Computed values

We ran HSE06@PBE on Mg₃Cd₃Zn₂S₈ (space group C2/m, #12) (at 3 GPa) and found that its calculated band gap is 1.7 eV.

When Ba2BiTaS6 (space group Fm-3m) (at 8 GPa) is calculated with PBE, the calculated band gap is 0.7 eV.

We ran PBE on MnCoPdCu (space group Pmm2, #25) and found that its calculated band gap is 0.0 eV.

We ran SCAN on CoAg3Cu2 (space group P4mm) (at 4.5 GPa) and found that its calculated band gap is 0.0 eV.